Task: estimate the SevenNet-0 (machine-learned potential) result for PtTa2Te3Se3 (space group Cm) (remark: doubtful: it includes the strain energy of another functional's geometry).
Answer: enthalpy of mixing ΔH_mix from the C2/m end members PtTa₂Se₆ and PtTa₂Te₆ -3.096 meV/atom